Simulation summary

Task: estimate the PBE+rVV10L result for alpha-NaFeO2-type LiInSe₂.
Answer: relative energy E_rel (reference: Pna21 structure) 44.58 meV/atom